Computed values

A (22-1)-oriented surface of monoclinic Zn2WO4 (zinc tungsten oxide) (C2/c) was studied in r2SCAN, where its surface energy per unit area equals 0.39 J m-2.
Within r2SCAN+rVV10, a (100)-oriented surface of tetragonal In2PbSe (indium lead selenide) (I-42d) (remark: perhaps lowered by a distortion) is found to have a surface energy per unit area of 0.45 J m-2.
Within r2SCAN+rVV10, a cubic ordered Ga0.75Al0.25P(110) slab (P-43m) is found to have a surface energy per unit area of 1.09 J m-2.
Within r2SCAN, a rhombohedral ordered Hg0.5Zn0.5S(11-20) slab (R3m) is found to have a surface energy per unit area of 0.29 J m-2.